Simulation summary

Q: What does RPBE//r²SCAN+rVV10 give for the reaction Ga(CH3)3(g) → Ga(CH3)2* + CH3* (dissociative adsorption; Ga(CH3)2 goes to the P atom and CH3 to the Ga atom) at two bonded surface atoms (bare Ga and bare P) on clean In0.5Ga0.5P (110) (surface supercell of 1.36 nm²) (remark: not checked against measurements; one random arrangement of the alloy)?
A: The reaction energy with the separated reactants as the zero of energy, to the product is -0.37 eV.

Task: estimate the RPBE//r²SCAN+rVV10 result for the etch step H(g) → H (on its neighbour O), with none of the surface's bonds parted (the first reaction of H• near the Si-O back bond of (*O)2(*S)SiF; S in place of one of the site's O neighbours) on α-cristobalite SiO2(101) with 4.9 ≡Si-OH per nm² (one OH per surface Si bearing it) (cell area 1.63 nm²) (remark: not checked against measurements).
Answer: reactant adsorption energy before reaction (negative means binding) 0.05 eV and reaction energy with the separated reactants as the zero of energy 0.83 eV

Task: estimate the HSE06 on r²SCAN geometries result for an In atom (bonded to 5 O at 2.06 to 2.43 Å) in InGaZnO4 in a low-density amorphous state at 5.53 g/cm³ (quenched, defect-free, sample ID 6) (remark: such values missed their lab check, which had only other elements; a learned potential made the glass).
Answer: ¹¹⁵In nuclear quadrupole coupling constant (C_Q) -265 MHz

Q: What does ωB97M-V//PBE0-D3(BJ) give for the gas-phase reaction GaH2(iPr) → GaH + C3H8 (remark: not checked against measurements)?
A: The enthalpy of activation, ΔH‡, at T = 298 K for one step is 231.4 kJ mol⁻¹, the Gibbs free energy of activation at 298 K and 1 bar (one step) is 234 kJ mol⁻¹, the Gibbs free energy of activation at 500 K and 1 bar (one step) is 235 kJ mol⁻¹ and the Gibbs free energy of activation at 700 K and 1 bar (one step) is 236 kJ mol⁻¹.

Task: estimate the r2SCAN meta-GGA result for a Zn atom (bonded to 5 O; to 4 O without the defect; 2.37 Å from the defect) at interstitial H (charge -1; as a hydroxyl; nearest metals Zn at 2.4 Å, Zn at 2.4 Å, In at 2.6 Å, Zn at 2.7 Å and Zn at 2.7 Å) in amorphous indium gallium zinc oxide with an atomic ratio of In:Ga:Zn = 1:3:6 (remark: not checked against measurements; a learned potential made the glass; metals trap two of the electrons, and in HSE06 such forms are almost never as stable as charge +1; without the cell's charged background, about 0.2 eV higher per unit of positive charge; with the core hole its sign may differ).
Answer: Zn 1s binding energy shift in the initial-state approximation, relative to the Zn mean in the pristine film 0.00 eV and defect-induced initial-state shift in the Zn 1s binding energy of the same atom -0.25 eV

Q: What does CCSD(T)//ωB97X-D3(BJ) give for the gas-phase dissociative electron attachment e⁻ + SiH(NEt2) → Si(NEt2)⁻ + H (remark: not checked against measurements; a ground state's spin is unsure)?
A: The reaction threshold energy from thermochemistry at 0 K is 3.08 eV.

Q: What does binary-encounter-Bethe (BEB) theory on Hartree-Fock orbitals with an ωB97M-V threshold give for gaseous SiH(NMe2)2 (name: bis(dimethylamido)hydridosilicon) (remark: not checked against measurements)?
A: The peak value of the total electron ionisation cross-section Q_ion is 19.0 Å² and the electron energy at which the ionization cross section peaks is 73 eV.

Q: What does r²SCAN+rVV10 give for a single W adatom on clean RuAl(110) (remark: this method missed its lab check on barriers; the program warned about an electronic state; the slab's magnetism may be an artefact)?
A: The surface migration energy by the hopping mechanism, easiest direction is 1.691 eV.

Task: estimate the RPBE//r²SCAN+rVV10 result for the reaction O(surface) + 2 HF(g) → 2 F(surface) + H2O(g) on rearranged form of fluorinated β-Ga2O3(010), with terminal F and bridging F, after replacing 4.4 O per nm² by 2 F each (cell area 1.37 nm²) (remark: not checked against measurements; a rebuilt layer, which a real surface needn't reach).
Answer: avg. reaction energy, zero to current coverage -0.66 eV and avg. reaction energy, initial coverage 2.9 nm⁻², final coverage as stated -0.59 eV

Q: What does CCSD(T) with measured sublimation enthalpies give for the reaction Rh(CH2CHCH2)(CO)2(g) + 1/2 NH3(g) → Rh(s) + 5/6 CH3CHCH2(g) + 1/2 HCN(g) + 2 CO(g) + 1/2 H2(g)?
A: The heat of reaction at 298 K (ΔH) is 0.83 eV.

Q: What does HSE06 hybrid DFT give for w-GaN with 18.8% Ti and 6.25% compensating vacancies on the cation sublattice (zero pressure, one Ga36Ti9N48 SQS) (remark: not checked against measurements)?
A: The longitudinal acoustic velocity along c (open circuit) is 7.56 km/s.

Task: estimate the rev-vdW-DF2 result for dissociation of adsorbed cyclo[CCCH(O)CHCH] into cyclo[CCCCH(O)CH]* and H* on Ru(10-15).
Answer: C-H separation at the saddle point for the dissociating bond 1.69 Å, magnitude of the imaginary vibrational wavenumber at the saddle point, slab kept rigid 887 cm^-1, net adsorbate charge at the transition state from Bader analysis -1.56 e and zero-point energy correction to the forward activation energy -0.18 eV